When a Sb$_{Sn}$ center (next to 6 S) in Sn$_{3}$PtS$_{7}$Se (space group Cm, #8) (1 in 6) is calculated with r²SCAN (remark: doubtful: the moment doesn't fit the electron count, so bands are partly filled on this k-mesh), the total spin moment per cell is 0.556 μ_B and the maximum atom-resolved spin moment is 0.078 μ_B.

When P substituting for S (site 1 of 3) in Ba2TeS4 (space group P21/m) (1 in 16) is calculated with BLYP, the total spin moment per cell is 1 μ_B and the maximum atom-resolved spin moment is 0.222 μ_B.

When a v$_{Rb}^{0}$ center in rubidium copper trichloride (space group I4/mmm, #139) (40-atom cell) is calculated with r²SCAN, the total spin moment per cell is 1 μ_B.

When a Pd$_{Mg}$ center (site 1 of 2) in magnesium orthosilicate (space group P$\bar{3}$m1, #164) (1 in 8) is calculated with DFT-LDA, the total spin moment per cell is 1.998 μ_B and the maximum atom-resolved spin moment is 1.368 μ_B.

When a C$_{O}$ center (site 3 of 4) in h-yttrium indium oxide (1 in 18) is calculated with GGA-PBEsol, the total spin moment per cell is 2 μ_B and the maximum atom-resolved spin moment is 1.126 μ_B.

We ran GGA-PBEsol on a neutral In vacancy in In2SnMoO8 (space group Cmmm) (24-atom cell) and found that its total spin moment per cell is 3 μ_B and its maximum atom-resolved spin moment is 0.447 μ_B.

We ran r2SCAN+D3(BJ) on Re substituting for Ge in thortveitite-type Sc2Ge2O7 (space group C2/m) (1 in 6) and found that its total spin moment per cell is 1 μ_B and its maximum atom-resolved spin moment is 0.516 μ_B.

We ran GGA-PBEsol on a Se$_{Ga}$ center in 3C-gallium(III) phosphide (12.5% Se) (remark: doubtful) and found that its total spin moment per cell is 0.437 μ_B and its maximum atom-resolved spin moment is 0.085 μ_B.

When a Ti$_{Ga}$ center (site 1 of 3) in gallium aluminum arsenide (Ga$_{7}$AlAs$_{8}$) (space group Fmm2, #42) (1 in 21) is calculated with r2SCAN+rVV10, the total spin moment per cell is 1 μ_B and the maximum atom-resolved spin moment is 0.817 μ_B.

When a neutral Na-on-Ir antisite in NaBaIrH6 (space group F-43m) (72-atom cell) is calculated with SCAN+rVV10, the total spin moment per cell is 2 μ_B and the maximum atom-resolved spin moment is 0.129 μ_B.

When a Va$_{Se}^{0}$ center (site 5 of 5) in a sheet of VPt$_{2}$SSe$_{5}$ (27-atom cell) is calculated with GGA-PBEsol (remark: doubtful: the moment doesn't fit the electron count, so bands are partly filled on this k-mesh), the total spin moment per cell is 2.527 μ_B and the maximum atom-resolved spin moment is 0.918 μ_B.

When a Bi$_{Se}$ center (site 2 of 2) in rubidium selenide (RbSe) (space group P31m, #157) (1 in 18) is calculated with PBEsol+D3(BJ), the total spin moment per cell is 1 μ_B and the maximum atom-resolved spin moment is 0.614 μ_B.

We ran GGA-PBEsol on Na substituting for Ba in Ba3NiO4 (space group R-3c) (1 in 12) and found that its total spin moment per cell is 9 μ_B and its maximum atom-resolved spin moment is 1.360 μ_B.

When a neutral O vacancy (next to 4 Y) in Y6IrO12 (space group R-3) (38-atom cell) is calculated with r²SCAN, the total spin moment per cell is 4 μ_B and the maximum atom-resolved spin moment is 1.034 μ_B.

When a v$_{Fr}^{0}$ center (6-fold site) in francium iridium oxide (Fr$_{4}$IrO$_{4}$) (space group C2/m, #12) (36-atom cell) is calculated with MS1 (remark: not the ground state; doubtful), the total spin moment per cell is 11 μ_B.

We ran PBEsol+SOC on a Cr$_{Nb}$ center in barium strontium niobium oxide (Ba$_{3}$SrNb$_{2}$O$_{9}$) (space group P$\bar{3}$m1, #164) (1 in 4) and found that its total spin moment per cell is 1.002 μ_B, its maximum atom-resolved spin moment is 0.939 μ_B and its largest magnitude of the atomic orbital moment μ$_{L}$ is 0.017 μ_B.